At the DFT-LDA level, ordered NbS0.25Se1.75 (space group P3m1, #156) (-3% equibiaxial strain in (0001), other strain components zero) shows a computed band-gap energy of 0.0 eV.